{"compound": "TaMnFeSn", "space_group": "F-43m", "system": "at 600 K", "method": "r2SCAN", "Λ_median of heat-carrying phonons [nm]": 19, "median group velocity v_g of the heat carriers [km/s]": 2.4, "median lifetime of the phonons responsible for heat conduction [ps]": 7.9}
{"compound": "Mn2As (manganese arsenide)", "space_group": "P4/nmm", "method": "r2SCAN", "vib. free energy (50 K) [meV/atom]": 29, "vib. free energy (100 K) [meV/atom]": 25, "vib. free energy (200 K) [meV/atom]": 6, "vib. free energy (298 K) [meV/atom]": -24, "vib. free energy (600 K) [meV/atom]": -160, "vib. free energy (1000 K) [meV/atom]": -400}
{"compound": "stenonite (Sr2Al(CO3)F5)", "method": "r2SCAN", "energy above the convex hull [meV/atom]": 0.0, "cohesive energy of the solid [eV/atom]": 5.72, "mass per unit volume [g cm⁻³]": 3.85, "observed": "density 3.86 g/cm³ (stenonite, monoclinic)"}
{"compound": "SrZnSi (strontium zinc silicide)", "space_group": "P6_3/mmc", "method": "HSE06 + SOC", "intrinsic S at 300 K [μV/K]": -10, "intrinsic S at 600 K [μV/K]": -5, "intrinsic S at 900 K [μV/K]": 1}
{"compound": "alpha-MgSO4", "system": "holes", "method": "r²SCAN + SOC", "thermoelectric power at 300 K and a carrier density of 1e+18 cm⁻³ [μV/K]": 676, "thermoelectric power at 300 K and a carrier density of 1e+19 cm⁻³ [μV/K]": 479, "thermoelectric power at 300 K and a carrier density of 1e+20 cm⁻³ [μV/K]": 291, "thermoelectric power at 300 K and a carrier density of 1e+21 cm⁻³ [μV/K]": 134}
{"compound": "NaErS2 (sodium erbium sulfide)", "space_group": "R-3m", "system": "temperature: 600 K", "method": "r2SCAN", "Λ_median of heat-carrying phonons [nm]": 9.2, "median group velocity v_g of the heat carriers [km/s]": 2.3, "median lifetime of the phonons responsible for heat conduction [ps]": 4.1}
{"compound": "Ca2MnWO6", "space_group": "R3", "method": "r²SCAN+U", "u_rms of Ca along c at 298 K [Å]": 0.100, "rms thermal displacement of Ca atoms normal to the c axis at 298 K [Å]": 0.084, "u_rms of Mn along c at 298 K [Å]": 0.080, "rms thermal displacement of Mn atoms normal to the c axis at 298 K [Å]": 0.074, "u_rms of W along c at 298 K [Å]": 0.067, "rms thermal displacement of W atoms normal to the c axis at 298 K [Å]": 0.060}
{"compound": "ZrGeSb", "space_group": "P4/nmm", "method": "r2SCAN", "T_c (μ* = 0.10) [K]": 0.44, "T_c (μ* = 0.16) [K]": 0.00}
{"compound": "NiFeGaO4 (nickel iron gallium oxide)", "space_group": "P4_122", "method": "r²SCAN+U and HSE06", "static dielectric constant κ": 12}
{"compound": "ordered ZrSe1.5S0.5", "space_group": "Pmn2_1", "system": "temperature: 300 K", "method": "r²SCAN+rVV10", "median v_g (heat carriers, highest-κ direction) [km/s]": 2.5, "median lifetime of heat-carrying phonons along the direction of highest thermal conductivity [ps]": 14}
{"compound": "Zn2MnPd2O8 (zinc manganese palladium oxide)", "space_group": "C2/m", "system": "temperature: 300 K", "method": "r2SCAN", "κ_lat (a axis) [W/mK]": 7.1, "b-direction phonon thermal conductivity k_ph [W/mK]": 14, "κ_L,c [W/mK]": 14}
{"compound": "Ag6ZnF8 (silver zinc fluoride)", "space_group": "R-3", "method": "HSE06", "high-frequency dielectric constant ε_∞": 3.24, "refractive index": 1.80, "n_max − n_min": 0.048, "reflectance in the transparent region below the gap": 0.081, "electronic part of the polarisability (α_el) [Å³ per formula unit]": 20.9}
{"compound": "SrAl2P2 (strontium aluminum phosphide)", "space_group": "P6_3/mmc", "system": "temperature: 600 K", "method": "r2SCAN", "κ_lat (a axis) [W/mK]": 6.0, "b-direction phonon thermal conductivity k_ph [W/mK]": 6.0, "κ_L,c [W/mK]": 4.2}
{"compound": "SeO2", "space_group": "P41212", "method": "HSE06", "high-frequency dielectric constant ε_∞": 4.25, "refractive index": 2.06, "n_max − n_min": 0.102, "reflectance in the transparent region below the gap": 0.120, "electronic part of the polarisability (α_el) [Å³ per formula unit]": 5.47, "observed": "SeO2 (P42/mbc): refractive index 1.76 (at 589 nm), size of the birefringence 0.03 (at 589 nm)"}
{"compound": "BaAgGaF6", "space_group": "P312", "method": "r2SCAN", "atomic volume [Å³/atom]": 17}
{"compound": "KAuSe (potassium gold selenide)", "space_group": "Cmcm", "system": "holes", "method": "HSE06 + SOC", "peak relaxation-time-normalized power factor at 300 K with S at least 100 μV K⁻¹ in absolute value [×10¹⁰ W/(m K² s)]": 5.0}
{"compound": "Ruddlesden–Popper NaPrTiO4", "method": "r2SCAN", "average phonon frequency of the Na atoms [cm-1]": 148, "average phonon frequency of the Pr atoms [cm-1]": 143, "average phonon frequency of the Ti atoms [cm-1]": 364, "average phonon frequency of the O atoms [cm-1]": 395}
{"compound": "Hf2(CN2)N2", "space_group": "P-3m1", "method": "r2SCAN", "average phonon frequency of the Hf atoms [cm-1]": 158, "average phonon frequency of the C atoms [cm-1]": 853, "average phonon frequency of the N atoms [cm-1]": 572}
{"compound": "cubic K2Sn2O3", "system": "electrons", "method": "r²SCAN + SOC", "thermoelectric power at 900 K and a carrier density of 1e+18 cm⁻³ [μV/K]": -694, "thermoelectric power at 900 K and a carrier density of 1e+19 cm⁻³ [μV/K]": -497, "thermoelectric power at 900 K and a carrier density of 1e+20 cm⁻³ [μV/K]": -306, "thermoelectric power at 900 K and a carrier density of 1e+21 cm⁻³ [μV/K]": -147}
{"compound": "C12H12Ag2CoN8", "space_group": "P-42_1c", "method": "r²SCAN+rVV10", "u_rms of Ag along c at 298 K [Å]": 0.134, "rms thermal displacement of Ag atoms normal to the c axis at 298 K [Å]": 0.146, "u_rms of Co along c at 298 K [Å]": 0.130, "rms thermal displacement of Co atoms normal to the c axis at 298 K [Å]": 0.111, "u_rms of C along c at 298 K [Å]": 0.148, "rms thermal displacement of C atoms normal to the c axis at 298 K [Å]": 0.145}
{"compound": "huntite-type LaFe3(BO3)4", "method": "r²SCAN+U and HSE06", "high-frequency dielectric constant ε_∞": 3.90, "refractive index": 1.97, "n_max − n_min": 0.087, "reflectance in the transparent region below the gap": 0.107, "electronic part of the polarisability (α_el) [Å³ per formula unit]": 24.2, "maximum polar LO phonon wavenumber [cm-1]": 1425}
{"compound": "double perovskite NiMnIn2O6", "system": "temperature: 300 K", "method": "r²SCAN+U", "intragranular κ_lat along the a axis (grain size 100 nm) [W/mK]": 2.5, "κ_L along b in a single 100 nm grain [W/mK]": 2.8, "c-axis κ_ph within one 100 nm crystallite [W/mK]": 2.2}
{"compound": "Rh2S3 (rhodium sulfide)", "space_group": "Pbcn", "system": "electrons", "method": "r²SCAN + SOC", "remark": "The undoped crystal's own electrons and holes change the coefficient by 10 μV/K or more up to 10¹⁹ per cm³ at 600 K and up to 10²⁰ at 900 K, and the second set's often at heavier doping and lower temperature too. Those values, of which some even have their sign reversed, hang on the gap, and on giving electrons and holes the same relaxation time. r2SCAN usually makes a gap too narrow. HSE06 gives these bands a gap of 1.15 eV", "(PF/τ)_max (300 K) [×10¹⁰ W/(m K² s)]": 20, "(PF/τ)_max (600 K) [×10¹⁰ W/(m K² s)]": 48, "(PF/τ)_max (900 K) [×10¹⁰ W/(m K² s)]": 67}
{"compound": "Zr2Pt2AlBi intermetallic", "space_group": "I-42d", "system": "temperature: 300 K", "method": "r2SCAN", "50% thermal conductivity accumulation frequency [cm-1]": 44, "90% thermal conductivity accumulation frequency [cm-1]": 82}
{"compound": "NaSrP3O9", "space_group": "P-1", "method": "r2SCAN", "dimensionless Fröhlich coupling strength for electrons": 2.74, "electron polaron binding energy [meV]": 170, "electron effective mass including polaronic renormalisation [m₀]": 0.90, "hole–LO-phonon Fröhlich coupling α_h": 9.58, "mean LO phonon frequency ω_LO [meV]": 60}
{"compound": "TiSn2O4 (titanium tin oxide)", "space_group": "P4_2/mbc", "method": "r2SCAN", "percent change in lattice parameter a per 1% change in volume": 0.38, "Δc/c (%) per 1% ΔV/V": 0.24}
{"compound": "SrO2 (strontium oxide)", "space_group": "C2/c", "method": "r2SCAN", "average phonon frequency of the Sr atoms [cm-1]": 145, "average phonon frequency of the O atoms [cm-1]": 363}
{"compound": "fluorite-type ScH2", "space_group": "Fm-3m", "method": "r2SCAN", "nearest-neighbour bond length d(Sc–H) [Å]": 2.06}
{"compound": "Li3Zn2SbO6", "space_group": "C2/m", "method": "r2SCAN", "vib. free energy (50 K) [meV/atom]": 63, "vib. free energy (100 K) [meV/atom]": 61, "vib. free energy (200 K) [meV/atom]": 53, "vib. free energy (298 K) [meV/atom]": 37, "vib. free energy (600 K) [meV/atom]": -49, "vib. free energy (1000 K) [meV/atom]": -220}
{"compound": "Al3O3(PO4)", "space_group": "R3m", "method": "r2SCAN", "remark": "signs depend on the cell's orientation", "electronic term of the EO tensor element r22 [pm/V]": 0.26, "electronic term of the EO tensor element r13 [pm/V]": 0.07, "electronic term of the EO tensor element r51 [pm/V]": 0.07, "electronic term of the EO tensor element r33 [pm/V]": -0.43}
{"compound": "Nb5Ga13 intermetallic", "space_group": "Cmmm", "system": "holes", "method": "HSE06 + SOC", "thermoelectric power at 900 K and a carrier density of 1e+18 cm⁻³ [μV/K]": 27, "thermoelectric power at 900 K and a carrier density of 1e+19 cm⁻³ [μV/K]": 27, "thermoelectric power at 900 K and a carrier density of 1e+20 cm⁻³ [μV/K]": 27, "thermoelectric power at 900 K and a carrier density of 1e+21 cm⁻³ [μV/K]": 25}
{"compound": "KZr2(AsO4)3", "space_group": "R-3c", "method": "r2SCAN", "strongest infrared line wavenumber [cm-1]": 817, "highest infrared intensity among the vibrational modes [km/mol]": 7450, "total IR intensity [km/mol]": 18095, "maximum polar LO phonon wavenumber [cm-1]": 1020}